Al2Ga3BP6 (No. 25) by PET-MAD-S 1.6 (machine-learned potential) → volume 18.7 Å³/atom
Y2Sc2Ge2N (No. 139) by HISS → volume 19.8 Å³/atom